Simulation summary

When Ti3Zn2Ga [Cmmm] is calculated with r²SCAN+rVV10, the density ρ is 6.22 g/cc, the energy above the lowest-energy combination of other phases is 12 meV/atom, the atomization energy per atom is 3.90 eV per atom and the density of states at the Fermi level is 0.42 per eV per atom.
When Zr2Fe3Ga [P63/mmc] is calculated with PBEsol+DMFT at 600 K with a fixed double counting, the magnetic-ion character at the poorer band edge in DMFT, set to 0 if gapless or if a wide band determines the gap is 0.00 % and the mean long-time local moment on iron in dynamical mean-field theory is 1.14 μ_B.
When rubidium difluorophosphate (RbPO2F2) [#62] is calculated with r2SCAN meta-GGA, the modulus of rigidity is 9 GPa and the modulus of elasticity in tension is 22 GPa.
When pyrochlore La2Ir2O7 is calculated with r2SCAN meta-GGA, the formation enthalpy is -2.22 eV per atom.
We ran r2SCAN meta-GGA on Ta6Cu8Be15 [Fm-3m] and found that its formation enthalpy is -0.23 eV per atom.
When Ba2PCl [R-3m] is calculated with HSE06 hybrid DFT, the net magnetization is 0.00 μB per atom.
We ran r2SCAN meta-GGA on LaAg2GaGe [P4/nmm] and found that its incompressibility is 85 GPa.
We ran r²SCAN+DMFT at 600 K, paramagnetic on alpha-manganese molybdate (double counting: following, bands: r2scan, kelvin: 600) and found that its paramagnetic DFT+DMFT gap is 2.48 eV, its largest long-lived local moment along one axis in paramagnetic DMFT is 4.80 μ_B and its largest equal-time local moment ⟨m_z²⟩^(1/2) from dynamical mean-field theory (DMFT) is 4.82 μ_B.